Crystal  Space group  System  Theory  Remark  Result
chalcopyrite In0.5Ga0.5Sb  -  conduction electrons  r2SCAN+SOC  The undoped crystal's own electrons and holes change the coefficient by 10 μV/K or more up to 10¹⁸ per cm³ at 600 K and up to 10¹⁹ at 900 K, and the second set's often at heavier doping and lower temperature too. Those values hang on the gap, and on giving electrons and holes the same relaxation time. r2SCAN usually makes a gap too narrow. HSE06 gives these bands a gap of 0.39 eV  maximum PF/τ at 300 K with a Seebeck coefficient of at least 100 μV/K in magnitude 0.34 ×10¹⁰ W/(m K² s)
Zn(AsF6)F  #74  hole transport  HSE06+SOC  -  peak τ-scaled power factor σS²/τ at 300 K 8.4 ×10¹⁰ W/(m K² s); peak τ-scaled power factor σS²/τ at 600 K 17 ×10¹⁰ W/(m K² s); peak τ-scaled power factor σS²/τ at 900 K 21 ×10¹⁰ W/(m K² s)
Ba2ZrTiN4  P4mm  electrons  r2SCAN+SOC  The undoped crystal's own electrons and holes change the coefficient by 10 μV/K or more up to 10¹⁸ per cm³ at 900 K, and the second set's often at heavier doping and lower temperature too. Those values hang on the gap, and on giving electrons and holes the same relaxation time. r2SCAN usually makes a gap too narrow. HSE06 gives these bands a gap of 1.86 eV  peak τ-scaled power factor σS²/τ at 300 K 6.8 ×10¹⁰ W/(m K² s); peak τ-scaled power factor σS²/τ at 600 K 13 ×10¹⁰ W/(m K² s); peak τ-scaled power factor σS²/τ at 900 K 18 ×10¹⁰ W/(m K² s)
Sr4SnTe5  #139  conduction electrons  r2SCAN+SOC  The undoped crystal's own electrons and holes change the coefficient by 10 μV/K or more up to 10¹⁸ per cm³ at 900 K, and the second set's often at heavier doping and lower temperature too. Those values hang on the gap, and on giving electrons and holes the same relaxation time. r2SCAN usually makes a gap too narrow. HSE06 gives these bands a gap of 1.08 eV  peak τ-scaled power factor σS²/τ at 300 K 15 ×10¹⁰ W/(m K² s); peak τ-scaled power factor σS²/τ at 600 K 44 ×10¹⁰ W/(m K² s); peak τ-scaled power factor σS²/τ at 900 K 77 ×10¹⁰ W/(m K² s)